{"compound": "bare Ru(0001) versus amorphous Si₃N₄ with 4.3 NH₂ and 4.3 NH per nm²", "system": "initial uptake of bis(ethylcyclopentadienyl)ruthenium after the inhibitor acetic acid (100 Pa; a full layer wherever it stays), gas-phase precursor at a pressure of 10 Pa", "method": "transition-state theory on r2SCAN+rVV10 (no better than guessing on published processes)", "remark": "this method missed its lab check on sticking probabilities; first steps on ideal surfaces, not a film's selectivity; one patch of a glass that a learned potential made; the slab has a lower form; this approach missed its lab check on selectivity; uptake on Ru(0001) is rough; uptake on Si3N4 may be too low", "log10 of the uptake rate on Ru(0001) over that on Si3N4 (150 °C)": -7.8, "log10 of the uptake rate on Ru(0001) over that on Si3N4 (250 °C)": -6.3, "log10 of the uptake rate on Ru(0001) over that on Si3N4 (350 °C)": -5.3}